Computed values

crystal & symmetry & functional & net magnetic moment μ [μ_B/atom] \\
\hline
Cr2O & C222 & r2SCAN & 0.0 \\